PBEsol + Boltzmann transport with electron-phonon scattering run on tetragonal Sc2RuIn (P4/mmm) (remark: the same calculation in r2SCAN missed its lab check) finished: ρa(295 K), phonon-limited = 17.1 uOhm cm, ρph along the c axis at 295 K = 9.66 uOhm cm, phonon-limited resistivity 3/Tr(σ) at 295 K = 13.6 uOhm cm, phonon-limited electron mean free path at 295 K, calculated as ρλ divided by the phonon-limited resistivity = 12.4 nm
PBEsol on r²SCAN geometries run on extra copper atom in amorphous SiO2 with an OH content of one group per six Si atoms, +1 charge state, average over supercells (remark: not checked against measurements; the glass is a bond-switching model) finished: diffusion barrier for 10 Å of travel starting at the global-minimum site = 1.03 eV